Calculated properties

- monoclinic BaCl2Ga2Ge2Mg3O10 (C2): DFT (r2SCAN) crystallographic density D_x 4.39 g/cm³, decomposition energy ΔE_d (compound minus competing phases) 35 meV atom⁻¹, cohesive energy per atom 5.00 eV/atom
- monoclinic B2MgO4 (P21): DFT (r2SCAN) crystallographic density D_x 3.15 g/cm³, decomposition energy ΔE_d (compound minus competing phases) 23 meV atom⁻¹, cohesive energy per atom 6.37 eV/atom
- TiRu4Ta3O16 (Pmm2): DFT (r2SCAN) crystallographic density D_x 7.83 g/cm³, decomposition energy ΔE_d (compound minus competing phases) 35 meV atom⁻¹, cohesive energy per atom 6.35 eV/atom, total density of states (TDOS) at E_F 0.07 per eV per atom
- orthorhombic Ac2Te3 (Fddd), no spin: r2SCAN+rVV10 crystallographic density D_x 6.11 g/cm³, cohesive energy per atom 4.84 eV/atom